Simulation summary

rhombohedral BaRh2As (R-3m, rhombohedral), in the BaRh2Sb lattice; optB88-vdW; N(E) within ~0.2 eV of EF: 0.436 states/eV per atom; mean Fermi speed: 3.835 10⁵ m/s
tetragonal Ca3MgCu2 (P4/mmm, tetragonal), (100) in-plane biaxial strain of +0.5%; DFT (r2SCAN); cell volume per atom: 25.2 A^3/atom